DFT results

titanium silicide Ti₅Si₃ [P6₃/mcm], H hopping between interstitial positions by r2SCAN (remark: not checked against measurements) -> migration barrier for 3D diffusion without ZPE correction 1.50 eV, Em (3D diffusion, with ZPE) 1.54 eV